Computed values

Q: What does r2SCAN give for Fe12Co3Ni (Pm-3m)?
A: The net magnetic moment is 2.41 μB/atom.